{"formula": "HfTaS₂Te₂", "sg": "P3m1", "case": "Sb_{S} (next to 3 Ta), 1 in every 8 substituted", "xc": "r2SCAN+D3(BJ)", "unit cell dimension a [Å]": 3.673, "c lattice constant [Å]": 12.88, "mean dopant-site bond length (CN = 3) [Å]": 2.792, "relative change in mean atomic volume [%]": 1.808}
{"formula": "Cu₂BSe₃ (100) surface", "sg": "Cmc2₁", "case": "16.4 Å thin film", "xc": "PBEsol", "density of states within about 0.2 eV of the Fermi energy [states/eV per atom]": 0.613}
{"formula": "VNiGe", "sg": "P21/m", "case": "(010) surface, 4.0 Å film", "xc": "r2SCAN+rVV10", "specific surface energy [J/m^2]": 2.27}
{"formula": "Sc2ZrGa2", "sg": "P4/mbm", "case": "Sn substituting for Ga, 1 in 12", "xc": "r2SCAN", "substitutional energy [eV]": 0.03}
{"formula": "KSnH", "sg": "Ama2", "xc": "LDA", "hole effective mass (harmonic mean over directions) [m_0]": 0.314}
{"formula": "BaTlSb", "sg": "P6₃mc", "xc": "PBEsol+D3", "CBM effective mass [m_0]": 0.23}
{"formula": "Pb₂SnS₂Se (101̄0) surface", "sg": "P3̄m1", "case": "10.9 Å thin film", "xc": "r2SCAN", "ionization energy [eV]": 4.83}
{"formula": "ZnAlAsSe (112̄0) surface", "sg": "R3m", "case": "8.0 Å thin film", "xc": "HSE12s", "theoretical Eg^dir [eV]": 2.900}
{"formula": "HfZrCoSi₂ (010) surface", "sg": "C2/m", "case": "3.8 Å thin film", "xc": "HSE06", "work function Φ [eV]": 4.27}
{"formula": "SnSi₇Ge₈", "sg": "Pmm2", "case": "neutral V_{Si} (site 1 of 5), 32 atoms per supercell", "xc": "mBJ", "remark": "doubtful", "net spin magnetization integrated over the cell [Bohr magnetons]": 0.222, "largest on-site spin moment [Bohr magnetons]": 0.048}
{"formula": "RhNiSi₄", "sg": "R3̄m", "xc": "r2SCAN", "heat of formation [eV/atom]": -0.43}
{"formula": "CsKNH₅", "sg": "Cm", "xc": "LDA", "heat of formation [eV/atom]": -0.40}